Simulation summary

r2SCAN run on Au₂InSn, slab cut parallel to the (11-20) plane, about 8 Å thick, orientation given in the ordered crystal's axes, with silver in place of the outermost indium finished: mean density of states in a window of roughly ±0.2 eV centred on EF = 0.346 states/eV per atom
HSE06 run on B₂Fe₄Nb, slab cut parallel to the (100) plane, about 8 Å thick, orientation given in the ordered crystal's axes, with cobalt in place of the outermost iron finished: calculated energy gap = 0.00 eV
SevenNet-0 (machine-learned potential) run on CsCl-type AlPd, hafnium replacing palladium (Hf_Pd), 1 out of 16 finished: ΔE_sub = 1.27 eV
AK13 run on sodalite-type Mg₄N₁₂P₆S, calcium replacing magnesium (Ca_Mg), 1 out of 8 finished: calculated width of the largest electronic gap close to EF = 6.428 eV, calculated highest occupied to lowest unoccupied eigenvalue gap = 6.428 eV
PBEsol run on Se₃Sn [#11], (100) face, t_film = 5.6 Å finished: ionization potential (IP) = 4.81 eV
r2SCAN run on VCl3 [P-31m], neutral V vacancy, 24-atom cell (remark: doubtful: the run may have ended in a false, metastable or unconverged electronic or spin state) finished: calculated highest occupied to lowest unoccupied eigenvalue gap = 0.000 eV
PBEsol run on B₃TaTi [#63], (001) face, t_film = 7.7 Å finished: E_vac − EF = 4.32 eV
r2SCAN run on Fe₅NbV₄ [#123], cobalt replacing iron (Co_Fe) (14-fold site), 1 out of 20 (remark: doubtful) finished: mean density of states in a window of roughly ±0.4 eV centred on EF = 0.899 states/eV per atom, degree of spin polarisation around EF = 17.79 %, total spin moment ms of the cell = 18.78 μB, maximum atom-resolved spin moment = 2.438 μB